Computed values

r²SCAN gives BaMgTaN3 (Cmcm) a formation energy from the elements of -1.32 eV atom⁻¹.
HSEsol gives Cs2MgGeTe2S2 (P-421m) a cell volume per atom of 32.9 A^3/atom.
r²SCAN predicts that Ca₉In₁₀Si₁₂O₄₈ (F222) has a formation energy from the elements of -2.78 eV atom⁻¹.
HSE06 gives Ba₆Zn₆Ge₆O₂₃(O₂) (P1) a computed bandgap energy of 4.69 eV.
r²SCAN gives TiTa₃O₆ (R-3) a bulk elastic modulus of 172 GPa.
r2SCAN+rVV10 predicts that La3RhTe3 (I4132) has a cell volume per atom of 34.8 A^3/atom.
r2SCAN+rVV10 gives Ba₃O₂Te (Immm) a cell volume per atom of 28.4 A^3/atom.
r²SCAN gives NdRuSi₂ (P2₁/m) a formation energy from the elements of -0.90 eV atom⁻¹.
HSE06 gives InGa₄Sb₅ (R3m) a computed bandgap energy of 0.44 eV.
the study of a defect (r2SCAN+rVV10, against HSE06's band edges, with one trapped carrier's self-interaction removed) predicts that B on C's site in MgCN2 (R-3m) has an E_f(defect) at EF = (EV + EC)/2 for the most favorable chemical potentials of 0.82 eV.
r2SCAN+U predicts that Rb2Ba2Mn3TeO12 (P-3m1) has a maximum local magnetic moment of 2.54 μ_B, a saturation magnetic polarisation Js of 0.00 T and an energy of the lowest non-ferromagnetic order relative to the ferromagnetic state of -99 meV per magnetic atom.
PBEsol, at the ground state's structure predicts that LaYO₃ (R-3) (site: La1) has a Ce(III) 5d level depth below EC (est.) of 0.56 eV.